Simulation summary

bare Ta(110), surface Ta atom (bonded to 10 Ta, and to 2 N of the adsorbate; 0.1 Å below the adsorbate-free surface's top heavy atom; one of 2 alike) beside reacted N2O (split into N2 (on Ta) and O (on Ta)), coverage 0.81 per nm² / r2SCAN ΔSCF on r2SCAN+rVV10 geometries (remark: other products may be lower) / Ta 4f7/2 core-level binding energy relative to EF (calibrated against one experimental peak) 22.20 eV / Ta 4f7/2 relative binding energy (substrate line set to zero) 0.63 eV / Ta 4f7/2 core-level shift excluding final-state screening, relative to the same line of the substrate 0.65 eV / ΔBE_final(Ta 4f7/2) vs. substrate peak -0.02 eV
h-BN, B_N-B_N complex, at the measured lattice, charge -1, spin 1/2, about Cs symmetry, nucleus: B with 1 N at 1.38 Å and 2 B at 1.56 Å, 1.56 Å from the atom with the most spin / HSE06 / e²qQ/h for ¹¹B -3.46 MHz / EFG asymmetry parameter η 0.26 / atomic spin population (Voronoi partitioning) 0.027 electrons / site-projected net spin of s character (PAW sphere) -0.002 electrons / net p-electron spin within the atom's projector augmented-wave sphere 0.015 electrons
bare θ-TaN(0001), Ta termination, ordered monolayer of the amine C10H6F17N (R-NH2 → RNH2*, R = 1H,1H,2H,2H-perfluorodecyl), 2.69 molecules per nm², 1 per cell / BEEF-vdW on rev-vdW-DF2 geometries (remark: this kind of calculation missed its lab check; such changes were mostly too negative) / work-function modification Δϕ due to the coating -1.21 eV
(101) surface of α-cristobalite SiO2 with a single-silanol density of 4.9 nm⁻², etch step (*O)SnF3 + H2O(g) → *OH + SnF3(OH)(g) (H2O breaking the last Sn-O back bond; once the site has reacted with 2 HF; Sn in place of the reacting Si atom; the site also has a dative bond to *OH), 1.63 nm² cell / rev-vdW-DF2//r2SCAN+rVV10 (remark: not checked against measurements) / binding energy of the reactant to the surface (negative if bound) -0.98 eV / ΔEr for the most favorable site identified (isolated reactants → isolated products) 0.90 eV
amorphous In-Ga oxide (In:Ga = 1:1), In atom (bonded to 5 O; 3.95 Å from the defect) at interstitial H (charge +1; as a hydroxyl; nearest metals Ga at 2.4 Å, Ga at 2.4 Å, In at 2.8 Å, In at 2.9 Å and Ga at 3.0 Å) / r²SCAN (remark: not checked against measurements; a learned potential made the glass; includes a lasting rearrangement of the glass; without the cell's charged background, about 0.2 eV higher per unit of positive charge; with the core hole its sign may differ) / initial-state ΔBE(In 1s) vs. the In mean in the defect-free film 0.49 eV / initial-state indium 1s core-electron binding energy minus that of the same atom without the defect 0.13 eV
non-crystalline In–Ga–Zn oxide with [In]:[Ga]:[Zn] = 1:4:1, O atom (neighbours Ga at 1.86 Å (which has 4 O), Ga at 1.88 Å (4 O), Ga at 1.89 Å (5 O)), defect-free, quenched sample 4, 1 eV broadening, energy scale calibrated to ZnO's measured peak / LAK with a full core hole on r2SCAN geometries (remark: such values missed their lab check; a learned potential made the glass) / O K-edge onset energy (σ = 0.25 Mb) 532.97 eV / spectral centroid Ec of the oxygen K-edge absorption in the range 528 to 548 eV 538.80 eV / oxygen K-edge absorption peak energy (1st of 2 peaks) 534.7 eV / position of the 2nd of 2 oxygen K-edge absorption peaks 537.1 eV
In-Ga-O in the amorphous phase (In:Ga at. ratio 2:1), In atom (bonded to 6 O; 3.82 Å from the defect) at an O vacancy holding two H (charge 0; as two H on metals; the missing O was bonded to 1 In and 2 Ga; nearest metals Ga at 1.9 Å, Ga at 2.0 Å, In at 2.5 Å, In at 3.1 Å and In at 3.3 Å) / LAK on r2SCAN geometries (remark: such values missed their lab check, which had only other elements; a learned potential made the glass) / ¹¹⁵In C_Q -179 MHz
non-crystalline In–Ga–Zn oxide with [In]:[Ga]:[Zn] = 1:3:6, O atom (bonded to 1 In and 3 Zn; 2.58 Å from the defect) at interstitial H (charge -1; as H on metal; nearest metals Zn at 1.7 Å, Zn at 1.8 Å, Zn at 1.9 Å, Zn at 2.4 Å and Ga at 3.1 Å) / LAK on r2SCAN geometries (remark: such values missed their lab check; a learned potential made the glass; usually not the lowest form at this charge; includes a lasting rearrangement of the glass) / nuclear quadrupole coupling constant C_Q of ¹⁷O 2.15 MHz
V(C2H5O7P2)(OH)(H2O)3⁻ (aq), octahedral, triplet, ligand bound by 2 phosphoryl O, protonated at alcohol O and phosphoryl O; ligand, in any protonation state: 1-hydroxyethane-1,1-diphosphonate / B3LYP-D4/C-PCM with no outer waters / maximum harmonic frequency ω_max 3820 cm⁻¹
Zn_Ti defect 0.4 Å beneath the Si/Ti-terminated (210) surface of TiSi, axes b < c < a / rev-vdW-DF2 / h_Zn above the clean-surface top atomic plane -0.39 Å / Δr(Zn) relative to the lattice site 0.17 Å / Zn–Si NN distance 2.48 Å / atoms-in-molecules (AIM) charge of zinc 0.17 e / maximum relaxation distance of any host atom 0.08 Å
monoclinic GaInO4Zn [P2/m, no. 10], W_In-V_Ga complex, Ga and Zn ordered in rows, charge -1, spin 1/2, on the In site with 6 O at a mean 2.19 Å, about C1 symmetry, nucleus: Ga with 5 O at 1.85 to 2.15 Å, 3.67 Å from the atom with the most spin / HSE06 (remark: sensitive to the k-mesh; the isotropic part lacks core polarization) / isotropic hf interaction constant a of ⁶⁹Ga 26.8 MHz / ⁶⁹Ga anisotropic hyperfine parameter b (A∥ = a + 2b) 1.19 MHz
(111)-oriented polar orthorhombic Hf0.5Zr0.5O2 (space group Pca2_1) between short-circuited (0001)-oriented ruthenium electrodes, 6 cation planes thick, ordered alloy, hcp Ru strained to fit the film, abrupt single-domain model, polarization counted from cubic fluorite, with Hf in place of all the outermost cations at its top interface, polarized toward the top interface, at the interface that the polarization points toward / r2SCAN+rVV10 (remark: not checked against measurements) / area-normalised count of contacts from film oxygen to electrode ruthenium 6.6 per nm² / closest O(film)···Ru(electrode) contact 2.05 Å / mean contact distance d(O_film–Ru_electrode) 2.10 Å / area-normalised count of contacts from film hafnium to electrode ruthenium 30.9 per nm² / closest Hf(film)···Ru(electrode) contact 2.96 Å / mean contact distance d(Hf_film–Ru_electrode) 3.35 Å
interstitial H in amorphous Sn-Zn oxide (Sn:Zn = 1:1) / HSE06 (remark: a learned potential made the glass; the activation energy is too high, to judge by measurements on In-Ga-Zn oxides) / SD across samples of the long-range migration barrier (from the deepest site), charge +1 0.12 eV
cubic SeZn, Cr_Zn, net spin 3 μB at charge +1 and 4 μB at charge 0 / HSE06 / configuration coordinate displacement ΔQ for the +1/0 transition 3.37 amu^½ Å / maximum ionic displacement between the +1 and 0 charge states 0.18 Å
adsorbed Al(CH3CH(CH2)CH3)2[MeC(NMe)2] on the aluminum/ruthenium-terminated (110) surface of RuAl, Me-amd: N,N'-dimethylacetamidinate / rev-vdW-DF2 (remark: this method missed its lab check) / ΔE_ads (negative for stable adsorption) -2.63 eV / ΔE_form (ref. Al(s), CH4(g), NH3(g), H2(g)) 5.81 eV
MoBr4 + SiCl3 → MoBr3 + SiBrCl3 reaction with all species adsorbed on Si-terminated Mo5Si3(110) / harmonic transition-state theory on rev-vdW-DF2 (remark: this method missed its lab check on barriers; the path's real top is probably higher; only an estimate, as no saddle converged) / log10 k_fwd (s⁻¹ per site, unit coverages) at 200 °C 2.1 / log10 k_fwd (s⁻¹ per site, unit coverages) at 300 °C 3.9 / log10 k_fwd (s⁻¹ per site, unit coverages) at 400 °C 5.2 / log10 of the site-normalized backward rate constant in s⁻¹ at unit coverages, 300 °C 0.5
amorphous In-Ga-Zn oxide (In:Ga:Zn = 1:2:1), Ga atom (neighbours O at 1.83, 1.84 and 1.85 Å; H at 1.65 Å; nearest metal Zn at 3.05 Å; 1.65 Å from the defect) at an O vacancy holding one H (charge -1; as H on metal; the missing O was bonded to 1 In and 2 Ga; nearest metals Ga at 1.9 Å, Ga at 1.9 Å, Zn at 3.0 Å, Ga at 3.1 Å and Ga at 3.2 Å) / r²SCAN (remark: not checked against measurements; a learned potential made the glass; it may ionize in a larger cell; metals trap two of the electrons, and in HSE06 such forms are almost never as stable as charge +1; includes a lasting rearrangement of the glass; without the cell's charged background, about 0.2 eV higher per unit of positive charge; with the core hole its sign may differ) / initial-state ΔBE(Ga 1s) vs. the Ga mean in the defect-free film 0.05 eV / initial-state gallium 1s core-electron binding energy minus that of the same atom without the defect 0.35 eV
reaction AlI* + H* → Al* + HI* on Al/Cu-terminated η2-CuAl(001) (axes b < c < a) / r2SCAN+rVV10//rev-vdW-DF2 (remark: this method puts whole depositions too far uphill) / reaction energy for separately adsorbed reactants and products 1.70 eV
Ru(10-10) with 1.1×10¹⁴ cm⁻² O adsorbed on the terrace, etch step *RuO2 + *O → RuO3(g) (the Ru is an adatom, and takes O from the terrace), 0.92 nm² cell / rev-vdW-DF2//r2SCAN+rVV10 (remark: not checked against measurements; a higher saddle may lie on the way; its electronic state is in doubt; r2SCAN+rVV10's magnetism here may be an artefact; the saddle may be that of another motion) / barrier height 0.65 eV / energy barrier of the back reaction from the adsorbed products 0.06 eV / Ea,overall (largest rise from any state to a later one, incl. desorption) 7.04 eV
glassy TiO2, reaction Ti-O + CH3OH → Ti-OCH3 + H-O of one molecule with one Ti-O bond, at one 1.96 Å bond picked as typical, with the attacked Ti bonded to 6 O, and the leaving O to 3 Ti at angles of 99° and 102° to the bond, with the molecule beside it, before it reacts / r2SCAN+rVV10 (remark: a learned potential made the glass; other bonds change too) / distance between the attacked Ti and the leaving O 1.92 Å / r(Ti_attacked–O_molecule) 4.41 Å / distance between the O of the molecule and the transferred H 0.98 Å / O(leaving)–H(transferred) distance 4.16 Å
cubic In2O3, N_O, net spin 1 μB at charge 0 and 0 μB at charge -1 / r²SCAN (remark: the host also self-traps holes; such energies were too low in their lab check) / vertical photoluminescence energy for hole capture at charge -1 0.54 eV
cubic RuTi [Pm-3m, no. 221], chlorine hopping between interstitial positions, at the highest saddle for diffusion in three dimensions, Cl next to 3 Ru and 2 Ti / r²SCAN / lower local-mode energy ħω_⊥ of chlorine transverse to the path (frozen host) 57 meV / higher Cl vibrational frequency ħω normal to the jump path in a rigid host lattice 60 meV
F-covered monoclinic HfO2(-111), 18.3 F atoms/nm², reaction Hf(NMe2)3* + F* + HNMe2(g) → Hf(NMe2)4* + HF(g) at a top Hf atom (originally bonded to 6 F; already out on the surface, 6.3 Å from its lattice site), in a rebuilt form of the surface, 1.31 nm² cell / ωB97M-V//r2SCAN+rVV10 (remark: not checked against measurements; includes a rearrangement of the surface; the surface has many rebuilt forms, and lower ones may exist; the surface is metastable, as it has a lower form) / ligand uptake energy (negative = exothermic) 0.57 eV
alpha-Al2O3, Cl_O-Ga_Al complex, charge +1, atom: Al with 5 O at 1.77 to 2.04 Å and 1 Cl at 2.25 Å, 2.3 Å from the defect / r2SCAN ΔSCF (remark: such values missed their lab check, which had only other elements) / Al 2p core-level shift (CLS) referenced to the ideal bulk crystal 0.59 eV / Al 2p BE shift due to initial-state effects, relative to the perfect lattice 0.67 eV / screening contribution to the Al 2p binding-energy shift with respect to the pristine crystal -0.08 eV